Simulation summary

| Compound | Symmetry | System | Method | Result |
|---|---|---|---|---|
| ZrS3 | P21/m | -1.5% uniaxial strain along [001] | r2SCAN+D3(BJ) | volume 20.5 Å³ per atom |
| AsBaFMgO₄ | C2/c | - | B3LYP | calculated smallest direct gap 6.300 eV |